Calculated properties

Crystal	Symmetry	experiment	Method	Result
rhombohedral LiZn4P3	R3m, no. 160	-	LAK	density 4.16 g/cm³
trigonal SnSiP	P-3m1, no. 164	-	optB86b-vdW	density 4.39 g/cm³; energy above competing phases 41 meV/atom; states at Fermi level 0.25 per eV per atom
β-TeO2	Pbca	density = 5.751 g/cm³ (tellurite, 298 K, X-ray cell volume); TeO2 (P41212): cohesive energy = 241.8 kcal/mol	r²SCAN+rVV10	density 5.80 g/cm³; energy above competing phases 7 meV/atom; cohesive energy 3.85 eV/atom
orthorhombic BaGa2Se4	Cccm, no. 66	density = 4.78 g/cm³ (SrAl2Se4 type, directly measured density)	r²SCAN+rVV10	density 4.91 g/cm³; energy above competing phases -29 meV/atom; cohesive energy 4.00 eV/atom